Q: What does WC give for the (101) surface of V8Ru (space group I4/mmm) (5.6 Å film)?
A: The DOS near EF (about ±0.2 eV) is 1.419 states/eV per atom.

Q: What does r2SCAN give for Pb4Sn3Se7 (space group C2/m)?
A: The theoretical energy separation between the highest filled and lowest empty states is 0.165 eV.